Compound  Case  Theory  Remark  Result
zinc-blende gallium monoarsenide  missing As atom, net spin 0 μB at charge +1 and 1 μB at charge 0  DFT-HSE06  one charge is never the lowest (negative U); such barriers missed their lab check, and real ones can be far lower  classical electron capture barrier at charge +1 from the configuration coordinate diagram 0.00 eV; E_b (Marcus), electron capture, q = +1 0.00 eV; classical barrier to hole trapping by the defect in charge state 0, from configuration-coordinate curves 0.63 eV; Marcus barrier height for hole trapping at the defect with charge 0 0.14 eV
rutile-structured TiO₂ with 1 calcium substituted for titanium and 1 missing oxygen atom per 16 formula units  lowest arrangement found, stress-free, space group Fmm2  r2SCAN+rVV10  not checked against measurements; the rutile cell can't hold a distortion that may lower it  average Ti bond length 1.935 Å; minimum first-shell bond length R_min of Ti 1.785 Å; effective coordination number (ECoN) of Ti 5.5; largest Ti displacement magnitude u_max from ideal positions 0.31 Å; average Ca bond length 2.231 Å; minimum first-shell bond length R_min of Ca 2.221 Å